First-principles data

Ca₂ZrTiO₆ [C2/m] by rigid-ion Morse (force field) → polycrystalline shear modulus in the Voigt-Reuss-Hill approximation 91.15 GPa, Young's modulus E in the Hill approximation 234.7 GPa, max. Γ phonon freq. (computed cell) 903.7 cm-1, Poisson's ratio (Voigt–Reuss–Hill average) 0.288, vL (polycrystal) 8.451 km/s, aggregate shear-wave velocity VS 4.615 km/s
CaBr2, neutral Br vacancy in a sheet, 36-atom cell by PBE+D3(BJ) (remark: doubtful) → IP 4.48 eV
epsilon-tantalum nitride [P6̄2m], (101̄0) surface plane, film 7.6 angstroms in thickness by GGA-PBE → density of states N(E) averaged over approximately EF ± 0.2 eV 0.381 states/eV per atom
In₄GaAlN₆ [P3m1], neutral In vacancy (V_{In}) (site 3 of 4), pure-element reservoirs, 36-atom supercell by SevenNet-0 (machine-learned potential) → ΔEf 5.89 eV